Simulation summary

compound & system & method & remark & result \\
\hline
reaction SiH3CH3* → CH3* + SiH3* on Si-terminated IrSi(011) (axes b < a < c) precovered with 2.5 CH2CHCH2 per nm² & surface cell area 1.57 nm² & harmonic transition-state theory on r²SCAN+rVV10//rev-vdW-DF2 & the same calculation in rev-vdW-DF2 missed its lab check on clean surfaces' barriers & log10 of the forward rate constant in s⁻¹ (200 °C) -9.0; log10 of the forward rate constant in s⁻¹ (300 °C) -5.4; log10 of the forward rate constant in s⁻¹ (400 °C) -2.9; log10 of the reaction probability per collision from the gas (300 °C, if the layer doesn't block it) -18.2 \\
near-interface In vacancy at Al2O3 on In-terminated InP(001) & 3.5 Å deep in InP, measured from interface 1 (upper cation-terminated (001) face of InP against Al2O3), 4 P neighbours & r2SCAN & one site in one model; the defect moves or rebonds away from this site; includes a wider rearrangement of the stack; the same calculation in HSE06 missed its lab check & effective correlation energy U (charge 0) 0.11 eV; effective correlation energy U (charge -1) 0.26 eV \\
amorphous GeSe & reaction Ge-Ge + H2S → Ge-SH + H-Ge of one molecule with one Ge-Ge bond, at one 2.6 Å bond picked for a low transition state, with the attacked Ge bonded to 2 Se and 1 Ge, and the leaving Ge to 2 Se and 2 Ge at angles of 103°, 110° and 127° to the bond & r²SCAN+rVV10 & barely checked against measurements; a learned potential made the glass; other bonds change too; probably about 0.2 eV too low, to judge by coupled cluster on molecules; includes a lasting rearrangement of the glass & transition-state energy (relative to the free gas and the empty glass) 0.87 eV \\
La2Hf2O7 glass & reaction La-O + NH3 → La-NH2 + H-O of one molecule with one La-O bond, for cleavage of one typical La–O bond of length 2.55 Å, La center bound to 8 O, departing O bound to 1 Hf and 3 La, angles at O of 101°, 111° and 115° to the bond & r²SCAN on r²SCAN+rVV10 geometries & barely checked against measurements; a learned potential made the glass; other bonds change too; probably about 0.2 eV too low, to judge by coupled cluster on molecules; the search is unsure in glasses with a metal; the attacked bond doesn't fully break; includes a lasting rearrangement of the glass; a higher saddle may lie on the way & transition-state energy (relative to the free gas and the empty glass) 2.00 eV \\